{"formula": "Sn2AsF", "sg": "Pmn2_1, orthorhombic", "xc": "rev-vdW-DF2", "remark": "doubtful", "hole mass (harmonic mean over directions) [m_e]": 0.438}
{"formula": "aluminum orthovanadate", "sg": "I4_1/a, tetragonal", "xc": "PBEsol", "hole mass (harmonic mean over directions) [m_e]": 1.510}
{"formula": "HfTi3O8", "sg": "C2/m, monoclinic", "case": "+0.75% uniaxial strain along [001]", "xc": "PBE", "hole mass (harmonic mean over directions) [m_e]": 3.240, "energy relative to the unstrained cell [meV/atom]": 0.279, "uniaxial stress, positive in tension [GPa]": 1.096}
{"formula": "AlB3N3P", "sg": "P3m1, trigonal", "xc": "PBE+D3(BJ)", "hole mass (harmonic mean over directions) [m_e]": 0.475}
{"formula": "WMoS2Se2", "sg": "P3m1", "case": "+1.5% biaxial strain in the (0001) plane", "xc": "optB86b-vdW", "hole mass (harmonic mean over directions) [m_e]": 0.723}
{"formula": "lanthanum scandium oxide", "sg": "P3m1, trigonal", "xc": "rSCAN", "hole mass (harmonic mean over directions) [m_e]": 1.984}
{"formula": "wurtzite SiGe", "case": "-0.75% uniaxial strain along [1-100]", "xc": "PBEsol", "remark": "doubtful: the gap is so narrow that the bands may be inverted", "hole mass (harmonic mean over directions) [m_e]": 0.173}
{"formula": "ReAg2Cl6", "sg": "R-3, rhombohedral", "xc": "r2SCAN+rVV10", "remark": "not the ground state", "hole mass (harmonic mean over directions) [m_e]": 1.605, "largest spin moment on one atom [μB]": 1.792}
{"formula": "Cd4Mg3ZnTe8", "sg": "I-4m2, tetragonal", "case": "at 1.5 GPa", "xc": "PBE", "hole mass (harmonic mean over directions) [m_e]": 0.255}
{"formula": "M'-type yttrium orthotantalate", "case": "at 7.5 GPa", "xc": "BLYP", "hole mass (harmonic mean over directions) [m_e]": 1.880}
{"formula": "PbSrTi2O6", "sg": "I-42m", "case": "on the lattice of PbSrSn2O6", "xc": "revPBE", "remark": "doubtful", "hole mass (harmonic mean over directions) [m_e]": 1.675}
{"formula": "B3 aluminum monophosphide", "case": "-1.6% biaxial strain in the (001) plane", "xc": "LDA", "hole mass (harmonic mean over directions) [m_e]": 0.347}